Task: estimate the DFT (r2SCAN) result for rock-salt barium oxide (Fm-3m).
Answer: a 5.542 angstrom
In the lab, it shows a = 5.53 Å (rock salt).